Computed values

Q: What does HSE06 give for the (110) surface of Hf3ZrRh2 (P4/mmm) (4.6 Å film)?
A: The N(E) within ~0.2 eV of EF is 0.688 states/eV per atom.

Task: estimate the r2SCAN result for a (100)-oriented orthorhombic HfIrGe surface (No. 62) (12.9-Å-thick slab).
Answer: N(E) within ~0.2 eV of EF 0.345 states/eV per atom

Task: estimate the HSE06 result for a (110)-oriented tetragonal Ru4CoAl5 surface (No. 123) (8.3-Å-thick slab).
Answer: N(E) within ~0.2 eV of EF 0.538 states/eV per atom

Q: What does HSE06+D3(BJ) give for a free-standing 2D crystal of monoclinic HfVSe4 (No. 11) (layer number N = 1) (remark: doubtful: the cells may be in different spin or electronic states, so their differences needn't come from the stated change)?
A: The N(E) within ~0.2 eV of EF is 0.114 states/eV per atom, the spin polarization near the Fermi level is 24.31 % and the highest spin moment of any atom is 1.403 μ_B.

Task: estimate the AM05 result for a film, in (001) orientation, of YFe4Sn6 (~9 Å thick, indexed on the ordered crystal's axes, outermost Sn replaced by Pb).
Answer: N(E) within ~0.2 eV of EF 0.831 states/eV per atom, spin polarization near the Fermi level -31.83 % and highest spin moment of any atom 1.958 μ_B

Q: What does r2SCAN give for a (11-20)-oriented trigonal Mn2Rh3Ge surface (No. 164) (6.4-Å-thick slab)?
A: The N(E) within ~0.2 eV of EF is 0.561 states/eV per atom, the spin polarization near the Fermi level is 21.06 % and the highest spin moment of any atom is 4.260 μ_B.

Task: estimate the WC result for a (110)-oriented cubic TaNbWRu surface (No. 216) (6.7-Å-thick slab) (remark: doubtful).
Answer: N(E) within ~0.2 eV of EF 1.034 states/eV per atom

Task: estimate the optB86b-vdW result for a (0001)-oriented rhombohedral PtPd3Bi8 surface (No. 148) (11.7-Å-thick slab).
Answer: N(E) within ~0.2 eV of EF 0.468 states/eV per atom

Task: estimate the PBEsol result for a (11-20)-oriented trigonal In2GeSTe2 surface (No. 156) (8.3-Å-thick slab).
Answer: N(E) within ~0.2 eV of EF 0.298 states/eV per atom

Q: What does r2SCAN+SOC give for a (100)-oriented tetragonal BaAg2Zn2 surface (No. 139) (4.7-Å-thick slab) (remark: doubtful)?
A: The N(E) within ~0.2 eV of EF is 0.478 states/eV per atom.

Q: What does LDA give for the (100) surface of Ir3Ni (I4/mmm) (7.5 Å film)?
A: The N(E) within ~0.2 eV of EF is 1.605 states/eV per atom.

Task: estimate the PBEsol result for a (100)-oriented tetragonal Pr2CuO4 surface (No. 139) (9.8-Å-thick slab).
Answer: N(E) within ~0.2 eV of EF 1.776 states/eV per atom, spin polarization near the Fermi level 97.92 % and highest spin moment of any atom 1.657 μ_B

Task: estimate the LDA result for a (010)-oriented monoclinic ZrCoSi surface (No. 11) (5.7-Å-thick slab).
Answer: N(E) within ~0.2 eV of EF 0.906 states/eV per atom

Task: estimate the HSE12 result for orthorhombic Mn3Fe2Co (No. 35) (remark: doubtful: the run may have ended in a false, metastable or unconverged electronic or spin state).
Answer: N(E) within ~0.2 eV of EF 0.364 states/eV per atom, spin polarization near the Fermi level -35.32 % and highest spin moment of any atom 3.660 μ_B

Q: What does PBEsol give for the (100) surface of Pt5NiGeSi2 (I-4m2) (3.9 Å film)?
A: The N(E) within ~0.2 eV of EF is 0.437 states/eV per atom.

Task: estimate the rev-vdW-DF2 result for a (100)-oriented tetragonal BaZn2AlSn surface (No. 107) (11.5-Å-thick slab).
Answer: N(E) within ~0.2 eV of EF 0.368 states/eV per atom

Task: estimate the PBEsol result for a (11-20)-oriented trigonal Y2RhZn6 surface (No. 164) (5.6-Å-thick slab).
Answer: N(E) within ~0.2 eV of EF 0.645 states/eV per atom

Q: What does HSE06 give for cubic NbRuNiAl (No. 216)?
A: The N(E) within ~0.2 eV of EF is 0.672 states/eV per atom and the average Fermi velocity is 3.969 10⁵ m/s.

Q: What does LDA+U give for tetragonal DyCuAs2 (No. 129) (remark: doubtful)?
A: The N(E) within ~0.2 eV of EF is 0.245 states/eV per atom.

Q: What does HSE06 give for a (100)-oriented orthorhombic CaCuAl surface (No. 62) (7.0-Å-thick slab) (remark: doubtful)?
A: The N(E) within ~0.2 eV of EF is 0.306 states/eV per atom.

Q: What does LDA give for orthorhombic TiNiGeSi (No. 31)?
A: The N(E) within ~0.2 eV of EF is 0.324 states/eV per atom.

Task: estimate the PBEsol result for a (100)-oriented tetragonal Zr2Ag3 surface (No. 129) (5.2-Å-thick slab).
Answer: N(E) within ~0.2 eV of EF 1.035 states/eV per atom

Task: estimate the LDA result for Au3Sb2 (Pbam) (remark: doubtful).
Answer: N(E) within ~0.2 eV of EF 0.378 states/eV per atom

Q: What does r2SCAN+D3(BJ) give for a (110)-oriented cubic ZrCu2Zn surface (No. 225) (8.7-Å-thick slab)?
A: The N(E) within ~0.2 eV of EF is 0.388 states/eV per atom.

Q: What does PBEsol give for a (100)-oriented triclinic IrTe2 surface (9.1-Å-thick slab)?
A: The N(E) within ~0.2 eV of EF is 0.395 states/eV per atom.

Q: What does r2SCAN+SOC give for a (100)-oriented tetragonal HfZn8 surface (No. 139) (8.3-Å-thick slab)?
A: The N(E) within ~0.2 eV of EF is 0.361 states/eV per atom.

Task: estimate the PBEsol result for a (100)-oriented tetragonal EuAgSeF surface (No. 129) (10.2-Å-thick slab).
Answer: N(E) within ~0.2 eV of EF 2.274 states/eV per atom, spin polarization near the Fermi level 98.43 % and highest spin moment of any atom 6.701 μ_B

Task: estimate the HSE06 result for a (101)-oriented tetragonal Ta5Rh4Pd surface (No. 123) (11.2-Å-thick slab).
Answer: N(E) within ~0.2 eV of EF 0.604 states/eV per atom

Task: estimate the rev-vdW-DF2 result for ZrTi4Ir (C2/m).
Answer: N(E) within ~0.2 eV of EF 1.158 states/eV per atom

Q: What does AM05 give for a (100)-oriented tetragonal Sc2HfGe2 surface (No. 127) (3.6-Å-thick slab)?
A: The N(E) within ~0.2 eV of EF is 1.519 states/eV per atom.

Task: estimate the LDA result for a (11-20)-oriented rhombohedral VHf2TaC4 surface (No. 166) (7.9-Å-thick slab).
Answer: N(E) within ~0.2 eV of EF 0.301 states/eV per atom

Task: estimate the r2SCAN result for a (110)-oriented tetragonal Zr2NbBi surface (No. 123) (10.4-Å-thick slab).
Answer: N(E) within ~0.2 eV of EF 0.792 states/eV per atom